Task: estimate the r2SCAN+D3(BJ) result for the (100) surface of Y3Sc2InN6 [C2/m] (15.0 Å film).
Answer: CBM depth below vacuum 2.6 eV

Task: estimate the HSE06 result for BaCuSO [Pmmm].
Answer: computed band-gap energy 0.0 eV